Calculated properties

Formula	Space group	System	Method	Remark	Result
Cr2 Mg1 O4	I4₁/amd, tetragonal	Zn_Mg, 1 of 4 replaced	r²SCAN	-	a 5.923 Å; c-axis length 8.261 Å; average of the 4 shortest interatomic distances from the doping site 1.963 Å; lattice volume change on a per-atom basis -0.054 %
B2 FeCo	Pm-3m, cubic	-	GGA-PBEsol	doubtful	electronic density of states near the Fermi level (within about 0.4 eV) 0.739 states/eV per atom; spin polarization around the Fermi energy -56.93 %
layered LiRhO₂	-	-	GGA-PBE	-	volume per atom 10 Å³/atom
α-cristobalite SiO2	P41212	neutral H interstitial, 24-atom cell	GGA-PBE	-	cell spin magnetic moment 1 μB; maximum site-projected spin moment 0.262 μB
Cd1 Mg4 O5	Immm, orthorhombic	(010)-oriented surface, 4.4 Å thin film	SevenNet-0 (machine-learned potential)	-	surface energy per unit area 0.7 J m⁻²
Ga1 Se1 Te1 Tl1	R3m, rhombohedral	nanosheet, 1-layer-thick film	PBE+D3(BJ)	-	electronic density of states near the Fermi level (within about 0.2 eV) 0.083 states/eV per atom
Li2PNO2	Cmc21	Si substituting for P, 1 in 6	GGA-PBEsol	-	cell spin magnetic moment 1 μB; maximum site-projected spin moment 0.202 μB
Ge1 Pt2 Si1	Pmn2₁, orthorhombic	(100)-oriented surface, 5.5 Å thin film	LDA	-	vacuum work function 5.1 eV
TiTaSi4	P21/m	(010) surface, 5.4 Å film	GGA-PBE	-	surface energy per unit area 1.5 J m⁻²
Cu5 Pd1	C2/m, monoclinic	-	GGA-PBE	-	electronic density of states near the Fermi level (within about 0.2 eV) 0.306 states/eV per atom
Sc2InAl3Mg3O12	Cm	-	LAK	doubtful: it includes the strain energy of another functional's geometry	formation energy referenced to the R3m phases of InAlMgO₄ and ScAlMgO₄ 9.000 meV atom⁻¹
Sb2 Se1 Te2	R3m, rhombohedral	nanosheet, 1-layer-thick film	PBE+D3(BJ)	doubtful	ionization potential 4.9 eV